| Crystal | Space group | Case | Theory | Remark | Result |
|---|---|---|---|---|---|
| freestanding (110)-oriented monoclinic HfO₂ (P21/c) thin film with a thickness of 8 cation layers | - | after adsorption of 1 NH₃ per 38 Å² on each of the two surfaces | r²SCAN+rVV10 | not checked against measurements | surface relaxation of the metal-layer spacing d_1,2 compared with the bulk crystal (first layer outermost, mean of both surfaces) -15.8 %; surface relaxation of the metal-layer spacing d_2,3 compared with the bulk crystal (first layer outermost, mean of both surfaces) 6.9 %; surface relaxation of the metal-layer spacing d_3,4 compared with the bulk crystal (first layer outermost, mean of both surfaces) -4.9 %; surface relaxation of the metal-layer spacing d_4,5 compared with the bulk crystal (first layer outermost, mean of both surfaces) 2.8 % |
| gas-phase dissociative electron attachment e⁻ + InCl2(OtBu) → InCl2⁻ + OtBu | - | - | ωB97M-V//ωB97X-D3(BJ) | not checked against measurements | thermochemical threshold at 0 K -0.27 eV |
| the gas-phase reaction Zn(NEt2)2 + H2O → Zn(NEt2)(OH) + HNEt2 | - | - | transition-state theory on CCSD(T)//PBE0-D3(BJ) | not checked against measurements; the saddle lies below the separated products; the reactants first form a complex; the barrier from the reactants' complex may be much higher | log10 of the rate per molecule in s⁻¹ at a co-reactant partial pressure of 100 Pa and 200 °C 4.9; log10 of the rate per molecule in s⁻¹ at a co-reactant partial pressure of 100 Pa and 300 °C 4.6; log10 of the rate per molecule in s⁻¹ at a co-reactant partial pressure of 100 Pa and 400 °C 4.3 |
| LaSn2 | Cmmm | r2SCAN structure, axes a < c < b | r²SCAN + spin-orbit coupling | - | ballistic-limit conductance per cross-sectional area, current crossing the (001) plane 0.366 ×10¹⁵ S/m²; ballistic-limit conductance per cross-sectional area, current crossing the (100) plane 0.437 ×10¹⁵ S/m²; ballistic-limit conductance per cross-sectional area, current crossing the (010) plane 0.267 ×10¹⁵ S/m²; ballistic-limit conductance per cross-sectional area, current crossing the (110) plane 0.428 ×10¹⁵ S/m²; ballistic-limit conductance per cross-sectional area, current crossing the (101) plane 0.395 ×10¹⁵ S/m²; ballistic-limit conductance per cross-sectional area, current crossing the (011) plane 0.363 ×10¹⁵ S/m² |
| a free-standing (10-10) film of 6 cation layers cut from wurtzite (P63mc) ZnO | - | 2×1 cell, with 1 × (O added as a peroxide) on each face per 34 Å² cell | r²SCAN+rVV10 | not checked against measurements | avg. cation Bader charge, cation layer no. 1 from surface, avg. of both faces 1.26 e; avg. cation Bader charge, cation layer no. 2 from surface, avg. of both faces 1.27 e; avg. cation Bader charge, cation layer no. 3 from surface, avg. of both faces 1.27 e |
| AlN in the NaCl (B1) structure containing 16.7% zinc and 16.7% silicon on the metal sites | - | zero pressure, one Al₃₂Zn₈Si₈N₄₈ SQS | r²SCAN+rVV10 | - | Q_Bader(Al), mean 2.54 e; Q_Bader(Si), mean 3.14 e; Q_Bader(Zn), mean 1.22 e; Q_Bader(N), mean -2.42 e |
| gaseous BHF | - | name: fluorohydridoboron | binary-encounter-Bethe (BEB) theory on Hartree-Fock orbitals with an ωB97M-V threshold | not checked against measurements | electron-impact ionization rate constant (Maxwellian EEDF, T_e = 2 eV) 1.1e-16 m³/s; electron-impact ionization rate constant (Maxwellian EEDF, T_e = 3 eV) 7.2e-16 m³/s; electron-impact ionization rate constant (Maxwellian EEDF, T_e = 5 eV) 4e-15 m³/s; electron-impact ionization rate constant (Maxwellian EEDF, T_e = 10 eV) 2e-14 m³/s |
| gas-phase dissociative ionization e⁻ + Rh(acac)(C2H4)2 → Rh(C2H4)2⁺ + acac + 2 e⁻ | - | acac: acetylacetonato | r²SCAN-D4//ωB97X-D3(BJ) | not checked against measurements; a ground state's spin is unsure | thermochemical threshold at 0 K 10.69 eV |
| single yttrium adatom on suspended monolayer TaS₂ (1H polytype) without defects | - | at the relaxed adatom position | rev-vdW-DF2 | - | q_Bader(Y) 1.76 e; atomic moment of yttrium by Hirshfeld analysis 0.00 Bohr magnetons; M_tot 0 Bohr magnetons; closest Y–S distance 2.46 Å; closest Y–Ta distance 3.49 Å |
| aqueous cleavage of the Si-Si bond of SiH(OH)-SiH2 in the ring SiH(OH)(SiH2)3 (a cluster model of amorphous silicon) by F⁻ | - | extra explicit waters: 3, etchant: 1 M, mechanism: associative | ωB97M-V/C-PCM//B3LYP-D4 | this method missed its lab check; in ωB97M-V/SMD it lies below a neighboring minimum, so is no barrier from that side | Gibbs free energy ΔG at 25 °C of the second transition state, in which the Si–Si bond breaks, referenced to infinitely separated reactants 9.4 kJ/mol |
| corundum (Al₂O₃) | - | nearest-neighbor F(O)–Ge(Al) pair, charge 0, atom: Ge with 5 O at 1.97 to 2.34 Å and 1 F at 2.33 Å, part of the defect | PBEsol ΔSCF on r²SCAN geometries | such values missed their lab check | Ge 2p BE shift referenced to the germanium-on-aluminum defect with charge +1 -2.34 eV |
| the gas-phase ion-pair formation e⁻ + W(OMe)2 → W(OMe)⁺ + OCH3⁻ + e⁻ | - | - | CCSD(T)//ωB97X-D3(BJ) | not checked against measurements; a ground state's spin is unsure | thermochemical threshold at 0 K 10.76 eV |
| bare W(110) | - | tetrakis(dimethylamido)hafnium adsorbed on a full inhibitor layer of butylamine (bound by BuNH2 → C4H10N* + ½ H2; 6.1 per nm²), 1.48 nm² cell | r²SCAN+rVV10 | - | nearest-neighbor distance from the molecule's C to inhibitor H 2.64 Å; elevation of the precursor's Hf above the highest non-hydrogen atom of the undisturbed layer 4.0 Å; net Bader charge on the adsorbed molecule 0.02 e |
| hydrogen-passivated silicon (001) 2×1 surface at −3.0% strain parallel to the surface | - | reaction SiCl2(g) + H* → SiHCl2* (insertion in a surface bond) at a surface Si atom, A = 2.22 nm² per surface cell | transition-state theory on HSE06-D3(BJ)//r²SCAN+rVV10 | not checked against measurements | log10(rate/s⁻¹) per free site from the gas at 1 Torr, 400 °C 2.3; log10(rate/s⁻¹) per free site from the gas at 1 Torr, 600 °C 2.2; log10(rate/s⁻¹) per free site from the gas at 1 Torr, 800 °C 2.1; log10(rate/s⁻¹) per free site from the gas at 1 Torr, 1000 °C 2.1; log10 of the rate constant in s⁻¹ from the adsorbed state at 400 °C 7.5; log10 of the rate constant in s⁻¹ from the adsorbed state at 600 °C 8.6 |
| H adatom layer on CoSi(100) terminated by both Co and Si atoms | - | in-plane cell area 1.17 nm² | rev-vdW-DF2 | not checked against measurements; lies above a mixture of thinner and denser layers in rev-vdW-DF2 | average formation energy per adsorbate at a coverage of 2.6 nm⁻², relative to gas-phase H₂ -0.21 eV; average formation energy per adsorbate at a coverage of 5.1 nm⁻², relative to gas-phase H₂ -0.22 eV |
| Cl on O's site in amorphous In-Ga-Zn oxide (In:Ga:Zn = 1:2:1) | - | at an O site originally bonded to Zn at 1.99 Å, In at 2.16 Å, Ga at 2.18 Å, In at 2.23 Å, Fermi level at the conduction band minimum, against ½Cl2 and ½O2 | DD-PBE0 | a learned potential made the glass; not checked against measurements; one site in one model; includes a lasting rearrangement of the glass | defect formation energy E^f[X^q] for q = -1 1.68 eV |
| hydroxylated α-cristobalite SiO₂(101) (single silanols, 4.9 OH/nm²) | - | C atom (in C12H16HfN; bonded to 3 H and C; one of 2 alike) of the adsorbed product of the step O-Hf(MeCp)2(OMe)* + NH3 → O-Hf(MeCp)2(NH2)* + MeOH (earlier: Hf(MeCp)2Me(OMe) binds at O-H and loses Me as CH4), at a coverage of 0.61/nm² | r²SCAN ΔSCF on r²SCAN+rVV10 geometries | its lab check passed, but had no case like this; the product may have lower forms | C 1s BE (vs. E_vac of the adsorbate-free surface, one-point calibration to experiment) 290.80 eV |
| amorphous SiBCN with 8% H (modelled as Si28B24N54C8H10) | - | one CO2 molecule, at one cell's bottleneck, in a ring of 5 Si, 4 B, 1 C and 8 N atoms, centred 1.32 Å from the nearest atom of the undisturbed glass, closest contact O to H 2.04 Å | transition-state theory on r²SCAN+rVV10 | not checked against measurements; the glass is a bond-switching model; for the intact gas, which may also react with the glass; uncertain by an order of magnitude or more; a real film may be far more permeable | common logarithm of that cell's permeation coefficient in mol/(m s Pa) for a dilute gas at 200 °C -23.9; common logarithm of that cell's permeation coefficient in mol/(m s Pa) for a dilute gas at 400 °C -21.4 |
| cubic BN | #216 | As(B), defect charge +2, concentration 1e20 cm⁻³, carrier-phonon scattering not included | r²SCAN + T-matrix and Boltzmann transport | this method missed its lab check on dopants that give free carriers | lattice thermal conductivity at room temperature with defect scattering from the mass difference only 353 W m⁻¹ K⁻¹ |
| the reaction AlClI* → AlCl* + I* on Al/Rh-terminated RhAl(110) | - | - | harmonic transition-state theory on r²SCAN+rVV10//rev-vdW-DF2 | the same calculation in rev-vdW-DF2 missed its lab check on barriers; a pose with a barely broken bond is lower; DFT didn't follow the whole path | log10(k_1/s⁻¹), forward step, T = 200 °C 12.2; log10(k_1/s⁻¹), forward step, T = 300 °C 12.2; log10(k_1/s⁻¹), forward step, T = 400 °C 12.2 |
| isolated F⁰–La⁰ atom pair | - | lowest-energy state found, with respect to the isolated atoms | scalar-relativistic CCSD(T) | not checked against measurements | energy relative to the separated atoms at R = 0.2 Å 9019.9 eV; energy relative to the separated atoms at R = 0.25 Å 5541.8 eV; energy relative to the separated atoms at R = 0.3 Å 3667.4 eV; energy relative to the separated atoms at R = 0.4 Å 1805.0 eV; energy relative to the separated atoms at R = 0.45 Å 1298.5 eV; energy relative to the separated atoms at R = 0.5 Å 954.4 eV |
| clean Mo(110) | - | N atom (in H6NSi3; bonded to 3 Si, and to Mo of the surface) of reacted trisilylamine (split into H7NSi3 (on Mo) and 2 × H (on Mo)), at a coverage of 0.89/nm² | r²SCAN on r²SCAN+rVV10 geometries | other products may be lower | atoms-in-molecules (AIM) charge on N in the ground state -2.22 e; Bader charge on N in the core-hole state, including the charge of the hole -1.74 e; number of electrons gained by the adsorbate on core-hole formation from Bader analysis, which overestimates the charge transfer 0.92 |
| gas-phase reaction SnH3Cl → SnH2 + HCl | - | - | transition-state theory on r²SCAN-D4//PBE0-D3(BJ) | not checked against measurements | log10 of the high-pressure-limit rate constant in s⁻¹ at 200 °C -6.1; log10 of the high-pressure-limit rate constant in s⁻¹ at 300 °C -2.6; log10 of the high-pressure-limit rate constant in s⁻¹ at 400 °C -0.1 |
| a-InGaZnO (In:Ga:Zn = 4:2:3) | - | O atom (bonded to 4 Zn; 3.96 Å from the defect) at interstitial H (charge +1; as a hydroxyl; nearest metals Zn at 2.2 Å, Zn at 2.6 Å, In at 2.6 Å, In at 2.7 Å and In at 2.8 Å) | LAK on r²SCAN geometries | such values missed their lab check; a learned potential made the glass | ¹⁷O NMR quadrupolar coupling parameter C_Q -1.79 MHz |